When Ti impurity at the fcc Ir Σ9 (221)[1-10] symmetric tilt GB (1.13 solute atoms per nm²) is calculated with r2SCAN (remark: this method missed its lab check), the E_seg at the most stable site (reference: most stable site in bulk Ir, negative = bound) is -0.23 eV.